Simulation summary

At the r2SCAN+rVV10 level, C19H17BrO2 (P21) shows a splitting of the top two valence bands of 0.00 eV. According to r2SCAN+rVV10, C4H10I3NOPb (P212121) has a splitting of the top two valence bands of 0.00 eV.